Computed values

1. gas-phase dissociation CrMe2⁺ (rearranged) → CrMe + CH3⁺: ωB97M-V//ωB97X-D3(BJ) (remark: not checked against measurements) dissociation energy at 0 K 5.53 eV
2. gas-phase dissociation Rh(hfac)(C2H4)⁺ → Rh(C2H4) + hfac⁺ (rearranged), hfac: hexafluoroacetylacetonato: ωB97M-V//ωB97X-D3(BJ) (remark: not checked against measurements) dissociation energy at 0 K 5.78 eV
3. gas-phase dissociation Me-amd⁻ → CH3NC(CH3)N + CH3⁻, parent molecule: the neutral radical of the N,N'-dimethylacetamidinato ligand: ωB97M-V//ωB97X-D3(BJ) (remark: not checked against measurements) dissociation energy at 0 K 4.79 eV
4. the gas-phase dissociation InCl2(NSi2H6)⁺ → InCl(NSi2H6)⁺ + Cl: ωB97M-V//ωB97X-D3(BJ) (remark: not checked against measurements; the ion is at best metastable) dissociation energy at 0 K 2.05 eV
5. gas-phase Cl-loss channel [HfCl2(NH3)]⁺ → [HfCl(NH3)]⁺ + Cl: ωB97M-V//ωB97X-D3(BJ) (remark: not checked against measurements; spin-contaminated) dissociation energy at 0 K 4.92 eV
6. gas-phase dissociation Hf(NMe2)⁺ → Hf + NMe2⁺: ωB97M-V//ωB97X-D3(BJ) (remark: not checked against measurements; an atom's spin-orbit lowering may be too small; a ground state's spin is unsure; the ion is taken intact, though it has a lower isomer) dissociation energy at 0 K 6.80 eV
7. the gas-phase dissociation SnH(NH2)⁻ → Sn(NH2)⁻ + H: ωB97M-V//ωB97X-D3(BJ) (remark: not checked against measurements) dissociation energy at 0 K 2.67 eV
8. gas-phase dissociation RhMeF2⁺ → RhMeF + F⁺: ωB97M-V//ωB97X-D3(BJ) (remark: not checked against measurements) dissociation energy at 0 K 11.36 eV
9. the gas-phase dissociation Ti(NMe2)(OH)⁺ → Ti(NMe2) + OH⁺: ωB97M-V//ωB97X-D3(BJ) (remark: not checked against measurements; a ground state's spin is unsure) dissociation energy at 0 K 12.08 eV
10. the gas-phase dissociation ZrF3(NH2)⁻ → ZrF3 + NH2⁻: ωB97M-V//ωB97X-D3(BJ) (remark: not checked against measurements) dissociation energy at 0 K 3.91 eV
11. the gas-phase dissociation SiH2(OiPr)⁻ → SiH(OiPr)⁻ + H: ωB97M-V//ωB97X-D3(BJ) (remark: not checked against measurements) dissociation energy at 0 K 3.27 eV
12. W⁺ formation from W(OH)⁺ via OH loss in the gas phase: ωB97M-V//ωB97X-D3(BJ) (remark: not checked against measurements) dissociation energy at 0 K 4.73 eV
13. unimolecular decomposition of isolated Si(CF3)Cl⁺ to Cl and a rearranged Si(CF3)⁺ ion: ωB97M-V//ωB97X-D3(BJ) (remark: not checked against measurements) dissociation energy at 0 K 1.44 eV
14. gas-phase dissociation C4F10⁻ (much stretched) → CF3CFCF2CF3 + F⁻, parent molecule: decafluorobutane: ωB97M-V//ωB97X-D3(BJ) (remark: not checked against measurements) dissociation energy at 0 K 1.61 eV
15. gas-phase dissociation TaCl4(NHtBu)⁻ → TaCl4 + NHtBu⁻: ωB97M-V//ωB97X-D3(BJ) (remark: not checked against measurements) dissociation energy at 0 K 4.95 eV
16. gas-phase dissociation GeMe3Br⁻ (in loosely held pieces) → GeMe3 + Br⁻: ωB97M-V//ωB97X-D3(BJ) (remark: not checked against measurements; the ion is at best metastable; a dipole-bound anion wouldn't show in this basis) dissociation energy at 0 K 0.44 eV
17. gas-phase dissociation Hf(CF3)(OMe)3⁻ → Hf(CF3)(OMe)2 + OCH3⁻: ωB97M-V//ωB97X-D3(BJ) (remark: not checked against measurements; the ion is at best metastable; a dipole-bound anion wouldn't show in this basis) dissociation energy at 0 K 3.97 eV
18. gas-phase dissociation GeMe(NMe2)⁺ → Ge(NMe2)⁺ + CH3: ωB97M-V//ωB97X-D3(BJ) (remark: not checked against measurements) dissociation energy at 0 K 1.26 eV
19. the gas-phase dissociation HfO(OH)2⁺ → Hf(OH)2⁺ + O: ωB97M-V//ωB97X-D3(BJ) (remark: not checked against measurements) dissociation energy at 0 K 4.35 eV
20. gas-phase dissociation InMe(NMe2)⁺ → InMe⁺ + NMe2: ωB97M-V//ωB97X-D3(BJ) (remark: not checked against measurements) dissociation energy at 0 K 2.33 eV
21. unimolecular decomposition SnHCl⁻ → Cl⁻ + SnH in vacuum: ωB97M-V//ωB97X-D3(BJ) (remark: not checked against measurements) dissociation energy at 0 K 1.66 eV
22. the gas-phase dissociation CF3CH=CF2⁺ → CF3CHCF⁺ (rearranged) + F, parent molecule: 1,1,3,3,3-pentafluoropropene: ωB97M-V//ωB97X-D3(BJ) (remark: not checked against measurements) dissociation energy at 0 K 1.81 eV
23. gas-phase H-loss channel [GaH3(OH2)]⁺ → [GaH2(OH2)]⁺ + H: ωB97M-V//ωB97X-D3(BJ) (remark: not checked against measurements) dissociation energy at 0 K 0.03 eV
24. gas-phase dissociation Rh(EtCp)(C2H4)⁺ → Rh(EtCp) + C2H4⁺: ωB97M-V//ωB97X-D3(BJ) (remark: not checked against measurements) dissociation energy at 0 K 5.57 eV
25. gas-phase dissociation SeH(iPr)⁻ (in loosely held pieces) → Se(iPr)⁻ + H: ωB97M-V//ωB97X-D3(BJ) (remark: not checked against measurements; the ion is at best metastable) dissociation energy at 0 K 1.12 eV
26. the gas-phase dissociation ZrCp(NMe2)2⁺ → ZrCp(NMe2)⁺ (rearranged) + NMe2: ωB97M-V//ωB97X-D3(BJ) (remark: not checked against measurements) dissociation energy at 0 K 3.79 eV
27. gas-phase dissociation IrCp(CO)(NCMe)⁻ (in loosely held pieces) → IrCp(CO)⁻ + MeCN, NCMe: acetonitrile: ωB97M-V//ωB97X-D3(BJ) (remark: not checked against measurements) dissociation energy at 0 K 0.55 eV
28. the gas-phase dissociation TiMe3⁻ → TiMe2⁻ + CH3: ωB97M-V//ωB97X-D3(BJ) (remark: not checked against measurements; a ground state's spin is unsure; spin-contaminated) dissociation energy at 0 K 2.73 eV
29. gas-phase dissociation Ir(CO)(CNMe)⁻ → Ir(CO) + CNMe⁻ (as loosely held pieces), CNMe: methyl isocyanide: ωB97M-V//ωB97X-D3(BJ) (remark: not checked against measurements; unsure, as CCSD(T) disagrees) dissociation energy at 0 K 3.55 eV
30. unimolecular decomposition SnF2(NH2)2⁻ → F⁻ + SnF(NH2)2 in vacuum: ωB97M-V//ωB97X-D3(BJ) (remark: not checked against measurements) dissociation energy at 0 K 2.71 eV
31. the gas-phase dissociation B(NCO)3⁺ → B(NCO)2⁺ + NCO: ωB97M-V//ωB97X-D3(BJ) (remark: not checked against measurements) dissociation energy at 0 K 1.25 eV
32. gas-phase dissociation InMe(NH3)⁻ (in loosely held pieces) → In(NH3)⁻ (as loosely held pieces) + CH3: ωB97M-V//ωB97X-D3(BJ) (remark: not checked against measurements; the ion is at best metastable; a dipole-bound anion wouldn't show in this basis) dissociation energy at 0 K 2.09 eV